Within DFT (r2SCAN), Sb substituting for Se (site 4 of 6) in CaAsSe3 [P1] (1 in 18) is found to have an energy of substitution of 1.41 eV.

Within optPBE-vdW, a substitutional Cl impurity at the Se site (Cl_Se) in Cd2SnS2Se [P3m1, #156] (substituted fraction x = 1/4) (remark: doubtful: it includes the strain energy of another functional's geometry) is found to have an energy of substitution of -0.56 eV.

A substitutional Fe impurity at the Rh site (Fe_Rh) in Rh-Cu compound RhCu2 [P-3m1, #164] (substituted fraction x = 1/9) was studied in DFT (r2SCAN), where its energy of substitution equals -0.22 eV.

Within DFT (r2SCAN), a substitutional Bi impurity at the Sb site (Bi_Sb) (site 1 of 2) in Y8Sb3Te4 [C2/m, #12] (substituted fraction x = 1/6) is found to have an energy of substitution of 0.71 eV.

Within PET-OMat-S (machine-learned potential), a substitutional In impurity at the P site (In_P) in wurtzite-derived Mg2PN3 (substituted fraction x = 1/8) is found to have an energy of substitution of 7.07 eV.

Within hybrid DFT (HSE06), a substitutional In impurity at the Ge site (In_Ge) (site 1 of 2) in LaGe2TaO8 [I-4, #82] (substituted fraction x = 1/4) (remark: doubtful: it includes the strain energy of another functional's geometry) is found to have an energy of substitution of 1.45 eV.

Within OFR2, a substitutional Ga impurity at the Ge site (Ga_Ge) (next to 2 Ni and 1 Pt) in zirconium platinum nickel germanide (Zr2PtNiGe4) [Pm, #6] (substituted fraction x = 1/16) (remark: doubtful: it includes the strain energy of another functional's geometry) is found to have an energy of substitution of -0.19 eV.

Within mBEEF, a substitutional I impurity at the Se site (I_Se) in a sheet of PtSSe (substituted fraction x = 1/12) (remark: doubtful: it includes the strain energy of another functional's geometry) is found to have an energy of substitution of 1.56 eV.

Within hybrid DFT (HSE06), a substitutional Ga impurity at the Si site (Ga_Si) in WTi2C2Si [P6_3/mmc, #194] (substituted fraction x = 1/8) is found to have an energy of substitution of -0.21 eV.

Within DFT (r2SCAN), a substitutional S impurity at the C site (S_C) (6-fold site) in Nb2VCN2 [P3m1, #156] (substituted fraction x = 1/8) is found to have an energy of substitution of 1.44 eV.

Cu substituting for Li in LiIrSn4 [Fmmm] (1 in 4) was studied in r2SCAN+SOC (remark: doubtful: it includes the strain energy of another functional's geometry), where its energy of substitution equals 1.33 eV.

Within SevenNet-l3i5 (machine-learned potential), a substitutional Pb impurity at the As site (Pb_As) (site 4 of 6) in barium arsenide (BaAs2) [Pc, #7] (substituted fraction x = 1/24) is found to have an energy of substitution of 0.68 eV.

A substitutional Ga impurity at the Al site (Ga_Al) (site 1 of 4) in Ag-Al compound AgAl7 [R-3m, #166] (substituted fraction x = 1/28) was studied in DFT (r2SCAN), where its energy of substitution equals 0.22 eV.

Within r2SCAN+rVV10, a substitutional Li impurity at the Nb site (Li_Nb) in Nb-Rh compound Nb3Rh [Pm-3n, #223] (substituted fraction x = 1/24) is found to have an energy of substitution of 1.45 eV.

A substitutional Ga impurity at the B site (Ga_B) (site 3 of 3) in hafnium boride (Hf2B3) [Cmcm, #63] (substituted fraction x = 1/30) was studied in DFT (r2SCAN), where its energy of substitution equals 1.92 eV.

Hf substituting for Ta (14-fold site) in Ta5Al3 [Fmmm] (1 in 20) was studied in MS0 (remark: doubtful: it includes the strain energy of another functional's geometry), where its energy of substitution equals 0.16 eV.